First-principles data

tetragonal F1 O1 Rh1 (space group P4$_{2}$/m, #84), gap: HSE06, wavelength: 589, thickness: 500 / an independent-particle absorption spectrum (r2SCAN, shifted to HSE06's gap) / calculated energy of the absorption threshold above the fundamental gap: 0.31 eV / polarization-dependent absorption edge shift: 0.08 eV / linear absorption coefficient at a wavelength of 589 nm: 0.42 per μm / theoretical maximum solar cell efficiency for a film 500 nm thick: 16.7 % / index of refraction n for 589 nm light: 3.29 / Δn at 589 nm: 0.308
monoclinic Br3 Lu3 S2 Te1 (space group P2$_{1}$/m, #11), gap: HSE06, wavelength: 589, thickness: 500 / an independent-particle absorption spectrum (r2SCAN+D4, shifted to HSE06's gap) / calculated energy of the absorption threshold above the fundamental gap: 0.52 eV / polarization-dependent absorption edge shift: 0.98 eV / linear absorption coefficient at a wavelength of 589 nm: 0.00 per μm / theoretical maximum solar cell efficiency for a film 500 nm thick: 8.2 % / index of refraction n for 589 nm light: 2.36 / Δn at 589 nm: 0.266
BaAl2Se4 (space group I422), gap: HSE06, wavelength: 589, thickness: 500 / an independent-particle absorption spectrum (r2SCAN+rVV10, shifted to HSE06's gap) / calculated energy of the absorption threshold above the fundamental gap: 0.12 eV / polarization-dependent absorption edge shift: 0.08 eV / linear absorption coefficient at a wavelength of 589 nm: 0.00 per μm / theoretical maximum solar cell efficiency for a film 500 nm thick: 0.0 % / index of refraction n for 589 nm light: 2.31 / Δn at 589 nm: 0.082
tetragonal As1 Cl1 Hf1 O4 (space group P4/nmm, #129), gap: HSE06, wavelength: 589, thickness: 500 / an independent-particle absorption spectrum (r2SCAN, shifted to HSE06's gap) / calculated energy of the absorption threshold above the fundamental gap: 0.75 eV / polarization-dependent absorption edge shift: 0.01 eV / linear absorption coefficient at a wavelength of 589 nm: 0.00 per μm / theoretical maximum solar cell efficiency for a film 500 nm thick: 0.0 % / index of refraction n for 589 nm light: 1.80 / Δn at 589 nm: 0.043
monoclinic B1 Ba2 Sb1 Se5 (space group C2, #5), gap: HSE06, wavelength: 589, thickness: 500 / an independent-particle absorption spectrum (r2SCAN+rVV10, shifted to HSE06's gap) / calculated energy of the absorption threshold above the fundamental gap: 0.34 eV / polarization-dependent absorption edge shift: 0.19 eV / linear absorption coefficient at a wavelength of 589 nm: 0.00 per μm / theoretical maximum solar cell efficiency for a film 500 nm thick: 10.4 % / index of refraction n for 589 nm light: 2.63 / Δn at 589 nm: 0.358
K2PbNi2(CN)4 (space group Fmm2), gap: HSE06, wavelength: 589, thickness: 500 / an independent-particle absorption spectrum (r2SCAN, shifted to HSE06's gap) / calculated energy of the absorption threshold above the fundamental gap: 0.24 eV / polarization-dependent absorption edge shift: 1.78 eV / linear absorption coefficient at a wavelength of 589 nm: 35.71 per μm / theoretical maximum solar cell efficiency for a film 500 nm thick: 19.2 % / Δn at 589 nm: 0.817
cubic F6 Mn1 U1 (space group Fm$\bar{3}$m, #225), gap: HSE06, wavelength: 589, thickness: 500 / an independent-particle absorption spectrum (r2SCAN+U, shifted to HSE06's gap) / calculated energy of the absorption threshold above the fundamental gap: 0.25 eV / polarization-dependent absorption edge shift: 0.10 eV / linear absorption coefficient at a wavelength of 589 nm: 0.00 per μm / theoretical maximum solar cell efficiency for a film 500 nm thick: 0.2 % / index of refraction n for 589 nm light: 1.45 / Δn at 589 nm: 0.003
tetragonal Ba1 F5 Lu1 (space group P4/nbm, #125), gap: HSE06, wavelength: 589, thickness: 500 / an independent-particle absorption spectrum (r2SCAN, shifted to HSE06's gap) / calculated energy of the absorption threshold above the fundamental gap: 0.47 eV / index of refraction n for 589 nm light: 1.60 / Δn at 589 nm: 0.018